Computed values

| formula | case | functional | remark | log10 of the backward rate constant in s⁻¹ (300 °C, per site at unit coverages) |
|---|---|---|---|---|
| decomposition of surface-bound N2H4 to surface-bound NH2NH and H on Rh(211) with 2.8 coadsorbed CH2CHCH2 per nm² | 1.07 nm² cell | harmonic transition-state theory on RPBE//rev-vdW-DF2 | the layer rearranges into a higher form than its reference, and a lower one may exist | 6.7 |